First-principles data

Compound  Symmetry  System  Method  Remark  Formation enthalpy [eV]
Ca$_{2}$ScAg$_{3}$  P4/mmm, no. 123  Sc$_{i}^{0}$ center, 24-atom cell, from the pure elements  hybrid DFT (HSE06)  doubtful: it includes the strain energy of another functional's geometry  3.23